First-principles data

AuCuSr4As2 (P4/mmm) (P4/mmm-ordered, unlike-pair fraction 67%) was studied in HSE06 (remark: doubtful: it includes the strain energy of another functional's geometry), where its total energy with respect to the P4/mmm configuration with 100% unlike-atom pairs equals 84.26 meV per atom.